Formula; Symmetry; System; Functional; Remark; Result
amorphous oxide with a metal composition of In:Ga:Zn = 2:3:1; -; "O atom (bonded to 3 In and 1 Ga; to 2 In and 2 Ga without the defect; 2.39 Å from the defect) at an O vacancy with one H 2.9 Å away (charge -1; as H on metal; the missing O was bonded to 2 In and 2 Ga; the metals nearest to the vacant site are Zn at 0.9 Å, In at 2.2 Å, In at 2.4 Å, Ga at 2.6 Å and Zn at 3.4 Å)"; r²SCAN; "such values missed their lab check; a learned potential made the glass; metals trap two of the electrons, and in HSE06 such forms are almost never as stable as charge +1"; "quadrupole coupling C_Q of ¹⁷O -1.91 MHz; field-gradient asymmetry η 0.79"
h-BN-like ZnS with 8.33% Mg substitution on the cation sublattice, layers constrained to be planar; -; stress-free, one quasi-random Zn44Mg4S48 cell; DFT-LDA; not checked against measurements; "lattice constant a 3.931 Å; lattice constant c 5.579 Å"
non-crystalline Si₃N₄ with areal densities of 4.3 fluorine atoms/nm² and 4.3 NH groups/nm²; -; "etch step (*N)SiF3 + CF4(g) → *N(CF3) + SiF4(g) (CF4 breaking the last Si-N back bond; once the site has reacted with 2 HF), at the Si that starts bonded to F at 1.57, F at 1.58, F at 1.58 and N at 1.67 Å, whose 1.67 Å bond breaks, 1.16 nm² cell"; r2SCAN+rVV10; "a structure isn't fully relaxed; one patch of a glass that a learned potential made; one site of one small amorphous model; the surface is metastable, as it has a lower form"; "zero-point correction to the activation barrier (from the adsorbed state) -0.04 eV; zero-point correction to the transition-state energy (relative to the separated reactants) -0.03 eV"
6L MoS₂ stack with AbA BcB CaC BcB AbA BcB stacking; -; sites lettered from the bottom, anions in capitals; rev-vdW-DF2 with spin-orbit coupling; not checked against measurements; calculated band gap 0.88 eV
amorphous In-Zn oxide (In:Zn = 5:1); -; O atom (bonded to 2 In and 2 Zn at 1.98 to 2.53 Å), defect-free, quenched sample 6; r2SCAN with semicore states; "such values missed their lab check; a learned potential made the glass"; quadrupole coupling C_Q of ¹⁷O 2.42 MHz
hydrolysis of the B-O bond in B(OH)₂-OSi(OH)₃ (a borosilicate glass cluster model) by water in aqueous solution; -; 4 further explicit waters, in pure water, an alternative to the lowest path found, associative path; PBE0-D3(BJ)/SMD//B3LYP-D4; this method missed its lab check; Gibbs energy barrier at 25 °C (largest rise from the reactants or any minimum reached first) 53.0 kJ/mol
wurtzite ZnO; -; defect pair of a Zn vacancy defect and a F-for-O substitution (Vac_Zn–F_O), net spin 2 μB at charge +1 and 1 μB at charge 0; DD-r2SCAN; -; "transition level above valence band (+1/0) 0.89 eV; transition level below conduction band (+1/0) 2.46 eV"
nitrided SiO2 on the polar faces of 4H-SiC; -; "C atom (bonded to 4 Si at 1.81 to 1.98 Å; 2.8 Å from the defect's centre; 1.3 Å into the 4H-SiC from the interface at the Si face (0001) of 4H-SiC) at interstitial H (charge +1; 1.5 Å into the amorphous SiO2 from the interface at the Si face (0001) of 4H-SiC) in a stack"; HSE06 ΔSCF; "atoms' shifts narrowly missed their lab check; one small model of the interface; includes a wider rearrangement of the stack; atoms move off their sites"; core-level C 1s binding-energy shift (relative to the mean line inside the 4H-SiC without the defect) 1.10 eV
amorphous oxide with a metal composition of In:Ga:Zn = 10:1:1; -; "O atom (bonded to 2 In, 1 Ga and 1 Zn; 2.55 Å from the defect) at interstitial H (charge -1; as H on metal; nearest metals Zn at 1.9 Å, Ga at 2.0 Å, In at 2.1 Å, In at 3.1 Å and In at 3.1 Å)"; r²SCAN; "such values missed their lab check; a learned potential made the glass; usually not the lowest form at this charge"; "quadrupole coupling C_Q of ¹⁷O 3.55 MHz; field-gradient asymmetry η 0.29"
reaction Ir(MeCp)(cod)* + O* → Ir(cod)* + cyclo[C(CH3)(O)CHCHCHCH]* on Ir(111) precovered with 5.0 O per nm²; -; 1.61 nm² cell, cod: 1,5-cyclooctadiene; RPBE//rev-vdW-DF2; "the barrier may be too high, as the path starts above the reactants' lowest state; the path may rise further; only an estimate, as no saddle converged"; activation barrier from the separately adsorbed reactants 2.78 eV
amorphous Ga-Zn mixed oxide with a molar Ga-to-Zn ratio of 5:1; -; "Zn atom (neighbours O at 1.97, 1.98, 2.12 and 2.17 Å; H at 1.72 Å; nearest metal Ga at 2.69 Å; 1.72 Å from the defect) at an O vacancy holding one H (charge -1; as H on metal; the missing O was bonded to 2 Ga and 1 Zn; nearest metals Ga at 1.6 Å, Ga at 1.6 Å, Zn at 2.3 Å, Ga at 2.9 Å and Ga at 3.1 Å)"; LAK on r2SCAN geometries; "such values missed their lab check; a learned potential made the glass; metals trap two of the electrons"; "quadrupole coupling C_Q of ⁶⁷Zn 19.6 MHz; field-gradient asymmetry η 0.86"
IrAl; Pm3̄m; I interstitial migration, at the highest saddle for diffusion in three dimensions, I next to 3 Al and 5 Ir, host Al displaced off the lattice sites; r²SCAN; the real crystal is probably full of vacancies, unlike this ideal one; "vibrational energy ħω of I in the fixed host (lower of two modes across the path) 30 meV; vibrational energy ħω of I in the fixed host (higher of two modes across the path) 35 meV"
gas-phase dissociative ionization e⁻ + Zr(NCO)(NMe2)3 → Zr(NCO)(NMe2)2 + NMe2⁺ (rearranged) + 2 e⁻; -; -; ωB97M-V//ωB97X-D3(BJ); not checked against measurements; thermochemical threshold energy at 0 K 9.61 eV
I(ads) on Ru(0001) predosed with O to 9.8 atoms per nm²; -; 1.02 nm² cell; rev-vdW-DF2; this method missed its lab check on clean surfaces; "adsorption energy (negative if bound) -2.94 eV; change in adsorption energy from the clean surface (positive if weaker) 0.76 eV"
gaseous GeEt; -; name: ethylgermanium; binary-encounter-Bethe (BEB) theory on G0W0 levels//ωB97X-D3(BJ); this method missed its lab check; peak total electron-impact ionization cross section 10.7 Å²
the gas-phase dissociation PtF(acac)⁻ → Pt(acac) + F⁻; -; acac: acetylacetonato; ωB97M-V//ωB97X-D3(BJ); not checked against measurements; dissociation energy at 0 K 2.96 eV